crystal & symmetry & system & theory & remark & result \\
\hline
B₄V₃ & Immm, orthorhombic & ε_[100] = +1%, uniaxial & PET-OMat-S (machine-learned potential) & - & strain energy Es 1.516 meV/atom; axial stress under uniaxial loading (tensile positive) 5.679 GPa \\
FeNi₅ & P2/m, monoclinic & - & HSE06 & - & near-Fermi-level density of states (DOS, window half-width ≈ 0.4 eV) 0.286 states/eV per atom; degree of spin polarisation around EF -20.78 %; maximum local spin moment 3.479 μ_B \\
In2HfBr6 & C2/m & - & HSE06 & doubtful & average electron effective mass 1.38 mₑ \\
HfTiZn₄ & Pmmm, orthorhombic & - & PBEsol & - & average volume per atom 15.4 A^3/atom \\
Al₂In₂NSb₃ & Pmm2, orthorhombic & - & HSE06 & - & near-Fermi-level density of states (DOS, window half-width ≈ 0.4 eV) 0.107 states/eV per atom \\
Mg₃STe₂ & P3̄m1, trigonal & +2% biaxial strain parallel to (101̄0) & r2SCAN & - & average volume per atom 23.9 A^3/atom \\
BaCuScSe3 & P21/m & - & r2SCAN & - & reciprocal of the direction-averaged inverse hole effective mass 0.733 mₑ \\
AgCl₆Ta & R3̄, rhombohedral & P = 0.5 GPa & HSE06 & - & relative volume change -3.799 % \\
Hf2NbCN2 & Imm2 & - & HSE06 & - & near-Fermi-level density of states (DOS, window half-width ≈ 0.2 eV) 0.247 states/eV per atom \\
MgSc2GeO6 & R3 & - & r2SCAN & - & calculated energy band gap 5.10 eV \\
Cl₆INa & R3̄, rhombohedral & - & HSE06 & - & average volume per atom 29.6 A^3/atom \\
C49 titanium disilicide & - & +2% biaxial strain parallel to (100) & LDA & - & near-Fermi-level density of states (DOS, window half-width ≈ 0.2 eV) 0.261 states/eV per atom; strain energy Es 9.450 meV/atom; half-trace of the in-plane stress tensor (compression negative) 5.425 GPa \\
BaAu2Te2 & I4/mmm & - & PBEsol & - & average volume per atom 27.2 A^3/atom \\
Hg₂Se₃TeZn₂ & Pm, monoclinic & in the unit cell of Cd₂Zn₂Se₃Te & HSE06 & - & calculated lowest direct band-gap energy E_dir 0.779 eV \\
Li₂SSe₂TeTl₂ & P1, triclinic & - & PBEsol & - & formation energy from the elements -0.55 eV per atom \\
Ag₂Ga₂SSeTe₂ & C2, monoclinic & +0.5% biaxial strain parallel to (001) & r2SCAN & - & strain energy Es 0.302 meV/atom; half-trace of the in-plane stress tensor (compression negative) 0.369 GPa \\